Simulation summary

Calculations on rhombohedral AsBa$_6$H$_6$I$_3$(10-17) surface [R-3m, no. 166] with r²SCAN yield a surface energy σ of 0.42 J/m2.

With r²SCAN, we obtain for tetragonal Ge$_2$Ir$_2$K [I4/mmm, no. 139] a mean atomic volume of 19.8 Å3/atom.

With r²SCAN, we obtain for rhombohedral Ni$_5$Pd$_3$(0001) surface [R-3m, no. 166] a surface energy σ of 1.32 J/m2.

Calculations on Sr2CoSb2 [I-42d] with r2SCAN+rVV10 yield a theoretical density of 5.24 g/cm³, a formation energy ΔE$_{cp}$ relative to the most competing phases of 168 meV atom⁻¹ and a cohesion energy of 3.64 eV atom⁻¹.

Calculations on hexagonal Ba$_2$Cu$_{19}$Li$_{10}$ [P-6m2, no. 187] with r²SCAN yield a theoretical density of 4.87 g/cm³, a formation energy ΔE$_{cp}$ relative to the most competing phases of 28 meV atom⁻¹, a cohesion energy of 3.04 eV atom⁻¹ and a density of states at the Fermi level of 0.38 per eV per atom.

Calculations on monoclinic KLaMnO$_6$W [P2$_1$, no. 4] with HSE06 yield a maximum local moment m$_{max}$ of 4.20 Bohr magnetons, a saturation magnetization of 0.00 T and an E(lowest non-FM order) − E(FM) of -5 meV per magnetic atom.

Calculations on ilmenite-type LiAsO3 [R-3] with r2SCAN+rVV10 yield a theoretical density of 4.61 g/cm³, a formation energy ΔE$_{cp}$ relative to the most competing phases of -55 meV atom⁻¹ and a cohesion energy of 4.42 eV atom⁻¹. Measurements on LiAsO3 (C2/c) find a density of 3.66 g/cm³ (single crystal, pycnometry).

With r²SCAN, we obtain for tetragonal CNTi$_2$(110) surface [P4/mmm, no. 123] an E$_{vac}$ − E$_F$ of 3.47 eV.

With r²SCAN, we obtain for a neutral K vacancy in CsKSi2 [I41/acd] (K-rich) a defect formation enthalpy ΔH$_f$ of 1.41 eV.

Calculations on triclinic Mn$_8$O$_{29}$Sr$_{16}$ [P1, no. 1] with r2SCAN+U yield a mean atomic volume of 13.8 Å3/atom.

With r²SCAN, we obtain for orthorhombic Ag$_2$AlLaS$_4$ [I222, no. 23] a magnetic moment of 0.00 μB per atom.

With r²SCAN, we obtain for rhombohedral Al$_5$Ni$_2$Se$_2$(0001) surface [R-3m, no. 166] (spin-restricted) a surface energy σ of 0.03 J/m2.

With r²SCAN, we obtain for orthorhombic AlNZr$_3$ [Cmcm, no. 63] a magnetic moment of 0.00 μB per atom.

With r²SCAN, we obtain for Pr2TeSe2 [Pnma] (remark: 4f levels left out) a calculated E$_g$^dir of 0.55 eV.

Calculations on rhombohedral F$_3$KOTi [R3, no. 146] with HSE06 yield a magnetic moment of 0.00 μB per atom.

With r²SCAN, we obtain for Y4Al3Cr3F30 [R-3] a mean atomic volume of 13.7 Å3/atom.

With r²SCAN, we obtain for RbY2Ti2TaO10 [P21/c] a theoretical density of 5.23 g/cm³, a formation energy ΔE$_{cp}$ relative to the most competing phases of 32 meV atom⁻¹ and a cohesion energy of 6.80 eV atom⁻¹.

Calculations on rhombohedral ordered InTe$_{0.5}$S$_{0.5}$ [R3m, no. 160] with HSE06 yield a calculated E$_g$^dir of 1.11 eV and a bandgap calculated with spin–orbit coupling (SOC) of 0.93 eV.

Calculations on matlockite-type BiBrO(001) surface with band alignment in G0W0 (on r2SCAN's bands) yield a G0W0 ionization potential of 8.41 eV and an electron affinity χ of the lowest-energy surface from G_0W_0 of 4.84 eV. In experiments on BiBrO (P4/nmm), the ionisation energy is 5.94 eV (as-prepared powder, UPS).

With r²SCAN, we obtain for hexagonal Al$_3$CoNbSc [P6$_3$mc, no. 186] a theoretical density of 4.88 g/cm³, a formation energy ΔE$_{cp}$ relative to the most competing phases of 62 meV atom⁻¹, a cohesion energy of 4.77 eV atom⁻¹ and a density of states at the Fermi level of 0.48 per eV per atom.

Calculations on ReN2 [P21/c] with r²SCAN yield a theoretical density of 11.79 g/cm³, a cohesion energy of 4.96 eV atom⁻¹ and a density of states at the Fermi level of 0.099 per eV per atom.

Calculations on tetragonal Cr$_2$Si [I4/mmm, no. 139] with revTPSS yield a mean atomic volume of 11.2 Å3/atom.

With r²SCAN, we obtain for hexagonal Cs$_2$Nb$_3$Se$_6$ [P6$_3$/mcm, no. 193] a B$_0$ of 50 GPa.

Calculations on CaMgP8 [P-1] with DD-r2SCANH yield an excess of the smallest direct bandgap over the fundamental bandgap at the DD-r2SCANH level of 0.28 eV.